First-principles data

HSE06 hybrid DFT gives an O vacancy with added 2 H near the interface of Al2O3 on Ga-terminated GaAs(001) (0.1 Å into the amorphous Al2O3 from interface 1, the upper cation-terminated (001) face of GaAs against Al2O3) (remark: one site in one model; this method missed its lab check) an isotropic Ga-69 hyperfine coupling of the atom with the most spin (charge state +1) of 2632.1 MHz.
r2SCAN meta-GGA predicts that tellurium-doped GaSb (F-43m) with a dopant concentration of 5.5×10²⁰ atoms/cm³ (3.12% of the antimony replaced) (periodic array of neutral dopants, at the undoped r2SCAN+rVV10 lattice, site symmetry -43m) (remark: not checked against measurements) has a mean nearest-neighbor distance of Te of 2.739 Å, a displacement of Te from the lattice site of 0.00 Å and a mean nearest-neighbor distance of the replaced atom in the undoped host of 2.643 Å.
rev-vdW-DF2//r²SCAN+rVV10 predicts that the reaction 1/2 H2(g) → H(surface) on 4H polytype SiC(11-20), adsorbed H coverage 3.7 nm⁻² on the initially clean surface (1.07 nm² cell) (remark: r2SCAN+rVV10 missed its lab check on metals) has a mean reaction energy (from zero up to this coverage) of -1.21 eV and a mean reaction energy (from 1.9 per nm² up to this coverage) of -1.22 eV.
ωB97M-V/SMD//B3LYP-D4 predicts that the first transition state for cleavage of the Si-N bond in the silicon nitride cluster model Si(OH)3-NHSiH3 by aqueous HF2⁻ (6 further explicit waters, etchant at 1 mol/L, associative path; at this point: Si-F forms) has a Si-N Wiberg bond order (bond to the leaving group) of 0.51, an intrinsic atomic orbital charge on the central Si of 1.88 e, an intrinsic atomic orbital charge on the leaving N of -0.96 e and a Si-F Wiberg bond order (forming bond) of 0.16.
RPBE//rev-vdW-DF2 gives N2H4(ads) → NH2NH(ads) + H(ads) on acetylacetonate-covered Ir(111) (3.1 ligands/nm²) (1.61 nm² cell, acac: acetylacetonate) (remark: the layer rearranges into a lower form than its reference; the layer rearranges into a higher form than its reference, and a lower one may exist; the layer has a lower arrangement that the search missed; the barrier may be too high, as the path starts above the reactants' lowest state; the search may have missed a lower arrangement of the layer) a reverse activation barrier from the separately adsorbed products of 0.98 eV.
r²SCAN on HSE06 geometries gives Be on C's site next to Mg on C's site in C (Fd-3m) (charge -1, spin 1/2, about Cs symmetry, nucleus: C with 4 C at 1.50 to 1.55 Å, 1.5 Å from the atom with the most spin, mean of 2 alike) (remark: in a test radical the isotropic part was over 25% off the all-electron value) an isotropic ¹³C hyperfine coupling a of -11.6 MHz and an axial ¹³C hyperfine coupling b (A∥ = a + 2b) of 2.23 MHz.
r²SCAN on r²SCAN+rVV10 geometries predicts that a B atom (bonded to 3 Cl, and to O of the surface) of intact adsorbed BCl3 on Si0.5Ge0.5(100) with Si–OH and Ge–H on every dimer, alternating sides along the dimer row (coverage 0.82 per nm²) (remark: one random arrangement of the alloy) has a Bader charge of B (ground state) of 2.13 e, a Bader charge of B (with the core hole, counting its charge) of 0.88 e and an adsorbate's gain of Bader electrons with the core hole (which overstates the charge transfer) of 0.42.
r2SCAN meta-GGA gives Gd at the Y position in YAG (Al5Y3O12) (Ia-3d) a Bader charge of the Gd atom (defect charge 0) of 2.21 e.
harmonic transition-state theory on RPBE//rev-vdW-DF2 gives *CH3CH2OH → *CH2CH2OH + *H on Ru(0001) predosed with oxygen to 9.8 atoms nm⁻² (1.02 nm² cell) a log10 of the forward rate constant in s⁻¹ (200 °C) of -0.9, a log10 of the forward rate constant in s⁻¹ (300 °C) of 1.3, a log10 of the forward rate constant in s⁻¹ (400 °C) of 2.9 and a log10 of the backward rate constant in s⁻¹ (300 °C, per site at unit coverages) of 11.0.
r²SCAN on r²SCAN+rVV10 geometries predicts that an O atom (bonded to Ru, and to Hf of the surface) of intact adsorbed RuO4 on fluorinated monoclinic HfO2(001) with 7.6 × 10¹⁴ bridging F atoms/cm² (coverage 0.95 per nm²) (remark: one of several forms of this termination; the surface is metastable, as it has a lower form) has a Bader charge of O (ground state) of -0.72 e.
RPBE gives a Nb–O defect pair (Nb_W–O_Se) in 2H-WSe2 (2H polytype, at the measured lattice, charge -1, Cs symmetry) a mean distance from O to 2 W neighbours (for the defect's O) of 2.074 Å.
r2SCAN meta-GGA gives an interstitial Au in fluorinated silica glass (SiOF) containing 7% F (charge +1, mean over cells' lowest sites) (remark: the glass is a bond-switching model) a Bader charge of Au of 0.57 e and a net spin moment of 0.0 μB.